Calculated properties

## non-crystalline Si$_3$N$_4$ with 4.3 surface NH$_2$ and 4.3 surface NH per square nanometer, reaction N-H* + RuCpEt(CO)2 → N-RuEt(CO)2* + CpH (RuCpEt(CO)2 = dicarbonyl(cyclopentadienyl)(ethyl)ruthenium) at a full inhibitor layer of acetic acid (bound by AcOH + NH2* → C2H3O2* + NH3; 4.3 per nm²), less one molecule per cell,, 1.16 nm² cell, gas at 10 Pa
transition-state theory on rev-vdW-DF2//r²SCAN+rVV10 results
remark: not checked against measurements; its edge-sharing tetrahedra may be unusually reactive; one patch of a glass that a learned potential made; the slab has a lower form; with estimated vibrations
log10(net TOF / s⁻¹) at 150 °C, without competing reactions: -22.2
log10(net TOF / s⁻¹) at 250 °C, without competing reactions: -18.3
log10(net TOF / s⁻¹) at 350 °C, without competing reactions: -15.6

## non-crystalline SiO$_2$ with 4.1 surface OH groups per square nanometer, reaction O-H* + MoO2Cl2 → O-MoO2Cl* + HCl at a full inhibitor layer of butylphosphonic acid (bound by BuPO3H2 + OH* → PC4H10O3* + H2O; 3.4 per nm²), 1.45 nm² cell, gas at 10 Pa
transition-state theory on rev-vdW-DF2//r²SCAN+rVV10 results
remark: not checked against measurements; an unconfirmed saddle; one patch of a glass that a learned potential made; the separated products may be too high; the slab has a lower form; with estimated vibrations
log10(net TOF / s⁻¹) at 250 °C, without competing reactions: -14.6
log10(net TOF / s⁻¹) at 400 °C, without competing reactions: -11.4
log10(net TOF / s⁻¹) at 550 °C, without competing reactions: -9.3

## bare Ru(0001) slab, reaction [CH3S]* + HfCl4 → Cl* + [CH3S]HfCl3 at a full inhibitor layer of methanethiol (bound by MeSH → CH3S* + ½ H2; 6.3 per nm²), 1.57 nm² cell, gas at 10 Pa
transition-state theory on r²SCAN+rVV10 results
remark: not checked against measurements; a higher saddle may lie on the way; from a constrained structure, not a true saddle; the separated products may be too high; with estimated vibrations
log10(net TOF / s⁻¹) at 150 °C, without competing reactions: -7.4
log10(net TOF / s⁻¹) at 250 °C, without competing reactions: -4.5
log10(net TOF / s⁻¹) at 350 °C, without competing reactions: -2.9

## amorphous HfO2 with 6.7 OH per nm², reaction Hf(NMe2)4 → HfC8H24N4(H)* (in which the surface's O-H bond parts, with what it took from the surface in brackets; Hf(NMe2)4 = tetrakis(dimethylamido)hafnium) at a full inhibitor layer of butylphosphonic acid (bound by BuPO3H2 + OH* → PC4H10O3* + H2O; 3.3 per nm²), 1.19 nm² cell, gas at 10 Pa
transition-state theory on ωB97M-V//r²SCAN+rVV10 results
remark: not checked against measurements; a product has no bond to the surface, and might desorb; an unconfirmed saddle; one patch of a glass that a learned potential made; the product can fall back, so it assumes a further step that takes 1 s; with estimated vibrations
log10(net TOF / s⁻¹) at 150 °C, without competing reactions: -24.0
log10(net TOF / s⁻¹) at 250 °C, without competing reactions: -23.4
log10(net TOF / s⁻¹) at 350 °C, without competing reactions: -23.0